Computed values

Li₄H₁₆As₃PC₄O₁₂ (P1, #1)
functional: r2SCAN+D3(BJ)
remark: doubtful: the cell isn't fully relaxed
average volume per atom: 10 Å³ per atom